the antiphase boundary on (3 1 0) with displacement vector 1/2[1 -1 1] in CsCl-type OsAl | LAK + Landauer transport (remark: the same calculation in r2SCAN missed its lab check on pure metals' clean boundaries) | specific resistance 2.33 fΩ m² | mean electron reflection probability 75.1 % | Landauer conductance per area 0.3227 ×10¹⁵ S/m²